Computed values

| Crystal | Space group | Case | Functional | Remark | Result |
|---|---|---|---|---|---|
| S2 Se1 | C2 | neutral interstitial selenium, Se-rich environment, 24 atoms per supercell | PET-OMat-S+D3(BJ) (machine-learned potential) | - | defect formation energy 0.8 eV |
| Mo2STe3 | P3m1 | neutral H interstitial, 24-atom cell, from the pure elements | PET-OMat-S (machine-learned potential) | doubtful: it includes the strain energy of another functional's geometry | defect formation energy 0.2 eV |
| As3 B12 Bi2 P6 Sb1 | Pm | - | PET-OMAD-S (machine-learned potential) | - | bulk modulus 136 GPa |
| B2 Co1 Ni3 | Fmm2 | (110) slab, 5.4 Å thick film | PBE | - | work function 4.8 eV |